1. a-SiO2 slab with 4.1 surface OH per nm², tricarbonyl(trimethylenemethane)ruthenium adsorbed on a full inhibitor layer of (3-aminopropyl)triethoxysilane (bound by APTES + H* → SiC7H18NO2* + C2H6O; 1.4 per nm²), less one molecule per cell,, 1.45 nm² cell, gas at 10 Pa: transition-state theory on optB88-vdW//r2SCAN+rVV10 (remark: not checked against measurements; one patch of a glass that a learned potential made; the slab has a lower form; with estimated vibrations) log10 of the equilibrium fractional coverage by the intact molecule at 250 °C, ignoring reactions -5.0
2. bare tungsten(110), butanal adsorbed, 1.13 nm² cell, gas at 10 Pa: transition-state theory on rev-vdW-DF2//r2SCAN+rVV10 (remark: this method missed its lab check on desorption) log10 of the equilibrium fractional coverage by the intact molecule at 250 °C, ignoring reactions 0.0
3. amorphous Si3N4 with 4.3 NH2 and 4.3 NH per nm², B2H6 adsorbed, 1.16 nm² cell, gas at 10 Pa: transition-state theory on ωB97M-V//r2SCAN+rVV10 (remark: not checked against measurements; one patch of a glass that a learned potential made; the slab has a lower form) log10 of the equilibrium fractional coverage by the intact molecule at 250 °C, ignoring reactions -7.0
4. bare Cu(111), 1-hexyne adsorbed, 0.88 nm² cell, gas at 10 Pa: transition-state theory on rev-vdW-DF2//r2SCAN+rVV10 (remark: this method missed its lab check on desorption) log10 of the equilibrium fractional coverage by the intact molecule at 250 °C, ignoring reactions -0.3
5. amorphous Al2O3 with 7.2 OH per nm², MoO2Cl2 adsorbed on a full inhibitor layer of dichlorodimethylsilane (bound by SiMe2Cl2 + H* → SiC2H6Cl* + HCl; 3.6 per nm²), less one molecule per cell,, 1.11 nm² cell, gas at 10 Pa: transition-state theory on HSE06-D3(BJ)//r2SCAN+rVV10 (remark: not checked against measurements; one patch of a glass that a learned potential made; the slab has a lower form; with estimated vibrations) log10 of the equilibrium fractional coverage by the intact molecule at 400 °C, ignoring reactions -7.1
6. bare ruthenium(0001), Hf(NO3)4 adsorbed on a full inhibitor layer of (dimethylamino)trimethylsilane (bound by SiMe3(NMe2) → SiC5H14N* + ½ H2; 1.9 per nm²), less one molecule per cell,, 1.57 nm² cell, gas at 10 Pa: transition-state theory on optB88-vdW//r2SCAN+rVV10 (remark: not checked against measurements; with estimated vibrations) log10 of the equilibrium fractional coverage by the intact molecule at 250 °C, ignoring reactions 0.0
7. bare TiN(100) slab, MoCl5 adsorbed on a full inhibitor layer of bis(dimethylamino)dimethylsilane (bound by SiMe2(NMe2)2 → SiC4H12N* + C2H6N*; 1.1 per nm²), less one molecule per cell,, 1.78 nm² cell, gas at 10 Pa: transition-state theory on r2SCAN+rVV10 (remark: not checked against measurements; with estimated vibrations) log10 of the equilibrium fractional coverage by the intact molecule at 400 °C, ignoring reactions 0.0
8. hydroxylated (-111) surface of monoclinic ZrO2, with 4.5 bridging OH groups per nm², HfCl4 adsorbed on a full inhibitor layer of aniline (bound by aniline + OH* → C6H6N* + H2O; 2.3 per nm²), less one molecule per cell,, 1.33 nm² cell, gas at 10 Pa: transition-state theory on r2SCAN+rVV10 (remark: not checked against measurements; with estimated vibrations) log10 of the equilibrium fractional coverage by the intact molecule at 250 °C, ignoring reactions 0.0
9. a-HfO2 slab with 6.7 surface OH per nm², tetrakis(dimethylamido)hafnium adsorbed on a full inhibitor layer of trichloro(propyl)silane (bound by Si(nPr)Cl3 + H* → SiC3H7Cl2* + HCl; 2.5 per nm²), less one molecule per cell,, 1.19 nm² cell, gas at 10 Pa: transition-state theory on r2SCAN+rVV10 (remark: not checked against measurements; one patch of a glass that a learned potential made; with estimated vibrations) log10 of the equilibrium fractional coverage by the intact molecule at 250 °C, ignoring reactions -6.9
10. bare molybdenum(110), MoCl5 adsorbed on a full inhibitor layer of tris(dimethylamino)(methyl)silane (bound by SiMe(NMe2)3 → SiC5H15N2* + C2H6N*; 1.3 per nm²), 1.54 nm² cell, gas at 10 Pa: transition-state theory on rev-vdW-DF2//r2SCAN+rVV10 (remark: not checked against measurements; the adsorbed precursor is ionized, so this holds only at about one per cell; with estimated vibrations) log10 of the equilibrium fractional coverage by the intact molecule at 400 °C, ignoring reactions -0.3